When hexagonal K2GeF6 [P6_3mc] is calculated with r2SCAN, the magnetic moment is 0.00 μB per atom.
When SrAgAl [P213] is calculated with r2SCAN, the magnetic moment is 0.00 μB per atom.
When zirconium rhodium arsenide (Zr4RhAs) [I422] is calculated with r2SCAN, the magnetic moment is 0.00 μB per atom.
We ran r2SCAN+D4 on CuLaOI2 [P4/nmm] and found that its magnetic moment is 0.00 μB per atom.
We ran r2SCAN+D4 on BiSeCl [C2/m] and found that its magnetic moment is 0.00 μB per atom.
When TaPt3 [Pmmn] is calculated with r2SCAN, the magnetic moment is 0.00 μB per atom.
We ran r2SCAN on lutetium selenide (Lu4Se5) [I4/m] and found that its magnetic moment is 0.00 μB per atom.
We ran rev-vdW-DF2 on LiBaH3 [Pm-3m] and found that its magnetic moment is 0.00 μB per atom.